DFT results

- trigonal RbNaPtF6 in P312, trigonal, neutral interstitial H atom, 27-atom simulation cell: M06-SX calculated widest gap in the density of states around E_F 3.878 eV, calculated HOMO-LUMO energy gap ΔE_HL 3.878 eV, net μ_spin per cell 1 μ_B, maximum spin magnetic moment on a single atom 0.691 μ_B
- Ag2HgGeSSe3 in Cm: r²SCAN (remark: doubtful: the gap is so narrow that the bands may be inverted) effective mass of electrons 0.06 mₑ
- A15 trichromium silicide, Co-on-Cr substitution, 1 of 24 replaced: r²SCAN electronic density of states near the Fermi level (within about 0.4 eV) 0.733 states/eV per atom
- InGa3As4 in Pm, Ge substituting for As (site 3 of 4), 1 in 16: HSE ΔE_sub 1.6 eV
- HfSn2S3Se3, sheet: r²SCAN+rVV10 (remark: doubtful) E_vac − E_VBM 6.3 eV
- NbVMn2 in P4/mmm, (110) surface, 8.3 Å film: GGA-PBEsol (remark: doubtful) electronic density of states near the Fermi level (within about 0.2 eV) 0.831 states/eV per atom, spin polarization near the Fermi level -12.74 %, maximum spin magnetic moment on a single atom 1.158 μ_B
- monoclinic InGa6As6Sb in Cm, monoclinic, Cd-on-Ga substitution (site 5 of 6), 1 of 18 replaced: SevenNet-l3i5 (machine-learned potential) ΔE_sub 0.4 eV
- tetragonal RbMg4As3 in P4/mmm, tetragonal: SevenNet-0 (machine-learned potential) volume 27 A^3/atom
- monoclinic BaH2O7Br2 in C2/c, monoclinic, neutral Br vacancy, 24-atom simulation cell, with respect to the elemental phases: r²SCAN+D3(BJ) defect formation energy 1.3 eV
- orthorhombic ZrTiSi4 in Pmma, orthorhombic, (100)-oriented surface, 3.6-Å-thick slab: HSE (remark: doubtful: it includes the strain energy of another functional's geometry) surface energy σ 1.7 J/m2
- double perovskite Ca2FeReO6, (010)-oriented surface, 5.5-Å-thick slab: GGA-PBEsol surface energy σ 1.0 J/m2
- hexagonal Sc2CoAl3 in P63/mmc, hexagonal, (10-10)-oriented surface, 4.5-Å-thick slab: r²SCAN surface energy σ 1.5 J/m2
- ZnTiO3 in P-1, (110) surface, 11.7 Å film: GGA-PBEsol electron affinity (EA) 3.1 eV
- monoclinic PdPt3O2Cl4 in C2/m, monoclinic: HSE volume 21 A^3/atom
- Mg3Y3PtPd2 in P31m, neutral Pt-on-Y antisite, 54-atom cell: HSE electronic density of states near the Fermi level (within about 0.4 eV) 0.544 states/eV per atom
- tetragonal Y3VPd12 in P4/mmm, tetragonal, neutral Pd vacancy (site 1 of 5), 32-atom simulation cell: GGA-PBEsol electronic density of states near the Fermi level (within about 0.4 eV) 0.514 states/eV per atom
- Au2CuIn2Sn in P-4m2, Zn substituting for Cu, 1 in 4: r²SCAN+SOC (remark: doubtful: it includes the strain energy of another functional's geometry) ΔE_sub -0.7 eV
- L12 FePd3, Sb-on-Fe substitution, doped with 11.1% antimony: AM05+SOC electronic density of states near the Fermi level (within about 0.4 eV) 1.062 states/eV per atom, net μ_spin per cell 34.22 μ_B, maximum spin magnetic moment on a single atom 3.270 μ_B, largest orbital moment magnitude on any atom 0.084 μ_B
- cubic In6AlGaPtO8 in F-43m, cubic: r²SCAN volume 15 A^3/atom
- Nb2WB6 in R-3m: r²SCAN density 8.833 g/cm³, mean nearest-neighbour (NN) spacing 1.962 angstrom, length of lattice vector a 5.319 angstrom, lattice parameter c 10.00 angstrom, average nearest-neighbor distance around Nb (CN = 12) 2.437 angstrom, average nearest-neighbor distance around W (CN = 12) 2.428 angstrom
- cubic ZnPo (zinc polonide) in F-43m, cubic, neutral Zn vacancy, supercell size: 32 atoms, chemical potential limit: Po-rich: HSE (remark: doubtful: it includes the strain energy of another functional's geometry) defect formation energy 1.5 eV
- tetragonal Y2Sn3Sb in I41/amd, tetragonal: vdW-DF3-opt1 electronic density of states near the Fermi level (within about 0.4 eV) 0.381 states/eV per atom
- rhombohedral Ta2V3Co in R-3m, rhombohedral, neutral Co-on-vanadium antisite defect, 24-atom simulation cell: rev-vdW-DF2 electronic density of states near the Fermi level (within about 0.4 eV) 1.174 states/eV per atom
- CaRh3O4 in Pm-3n, neutral Rh vacancy, 32-atom cell, from the pure elements: revTPSS (remark: doubtful: it includes the strain energy of another functional's geometry) defect formation energy 1.1 eV